YIr2O6 in P-31m; HSE (remark: not the ground state); theoretical band gap 0.4 eV
TiCo in Cmcm; optB88-vdW; theoretical band gap 0.0 eV; vs measured: TiCo (Pm-3m): band gap 0 eV (a metal, no gap)
FrLuS2 in R-3m, (11-20) surface, 6.0 Å film; HSE; theoretical band gap 2.5 eV
Sc2ZrNiAu2Al3, film with its surfaces parallel to the (010) planes, ~12 Å thick ({10-10} of the parent hexagonal lattice), outermost Au replaced by Ag; HSE; theoretical band gap 0.0 eV